- Mg₃Y₂Cu (R3̄m), Sc incorporated on the Y sublattice, 1 in every 8 substituted: HSE06 density of states within about 0.4 eV of the Fermi level 0.681 states/eV per atom
- MgPd₂Ga (Fm3̄m), neutral Ga vacancy, simulation box of 32 atoms: BEEF-vdW density of states within about 0.4 eV of the Fermi level 0.435 states/eV per atom
- NiAs-type AlP (P63/mmc), Au substituting for Al, 1 in 18: PBEsol density of states within about 0.4 eV of the Fermi level 0.207 states/eV per atom
- Ba₃Pd₄Au₄ (I4̄2m): optB88-vdW density of states within about 0.4 eV of the Fermi level 0.300 states/eV per atom
- Ni₃Ge (P6₃/mmc): HSE06 density of states within about 0.4 eV of the Fermi level 0.413 states/eV per atom
- V₄Au₂CN (P3̄m1): PBEsol density of states within about 0.4 eV of the Fermi level 0.656 states/eV per atom
- Ta₂Co₃Au₂ (R3̄m), neutral native Co interstitial, simulation box of 28 atoms: r2SCAN+rVV10 (remark: doubtful: the cells may be in different spin or electronic states, so their differences needn't come from the stated change) density of states within about 0.4 eV of the Fermi level 0.553 states/eV per atom
- Sc₁₀Sn₃Sb₃ (P6̄2m), neutral Sb vacancy, simulation box of 32 atoms: LDA density of states within about 0.4 eV of the Fermi level 0.987 states/eV per atom
- TaPt₂SSe₅ (P3m1), neutral Se vacancy (site 5 of 5), simulation box of 36 atoms: rev-vdW-DF2 density of states within about 0.4 eV of the Fermi level 0.334 states/eV per atom
- MgYSc₂Cu₄ (R3̄m), neutral Y antisite on the Mg site, simulation box of 32 atoms: HSE06 density of states within about 0.4 eV of the Fermi level 0.512 states/eV per atom
- palladium monotelluride (PdTe) (R3m): HSE06 density of states within about 0.4 eV of the Fermi level 0.358 states/eV per atom
- Ba₂CoZnN (P4/mmm), Mg incorporated on the Zn sublattice, 1 in every 6 substituted: r2SCAN density of states within about 0.4 eV of the Fermi level 0.595 states/eV per atom